formula, space group, functional, m_e* [m_0]
ordered LuGa0.5Al0.5O3, R3, DFT-PBE, 0.38